First-principles data

monoclinic (P21/c) HfO2 with Al on 6.25% of the cation sites and Mo on 3.12% of the cation sites, stress-free, one quasi-random Hf29Al2MoO64 cell / DFT-r2SCAN (remark: not checked against measurements) / ΔE relative to the polar Pca2_1 phase: -56.2 meV per formula unit
first transition state in the aqueous cleavage of the B-O bond of B(OH)F-OSi(OH)3 (a cluster model of borosilicate glass) by HF with HCl, 3 further explicit waters, etchant at 1 mol/L, its parts already together, associative path; at this point: B-F forms and H transfer / B3LYP-D4/C-PCM / B–O distance to the leaving group: 1.367 Å / imaginary frequency magnitude: 312 1/cm / bond-forming B–F distance: 2.002 Å / ∠(incoming group···central atom–leaving group): 100 degrees
hexagonal GaP (gallium monophosphide) [No. 186], wurtzite-type crystal structure / DFT-r2SCAN / lattice parameter along the a axis: 3.843 Å / cell length c: 6.337 Å
HfF$_{4}$(100) surface, ligand transfer F* + HBr → Br* + HF, which hands Br to a top Hf atom (originally bonded to 6 F), 1.52 nm² surface cell / r²SCAN+rVV10 / QTAIM charge of the reacting Hf atom in the transition state: 2.89 e / QTAIM charge of the reacting F atom in the transition state: -0.70 e / QTAIM charge of the reacting H atom in the transition state: 0.45 e / QTAIM charge of the reacting Br atom in the transition state: -0.38 e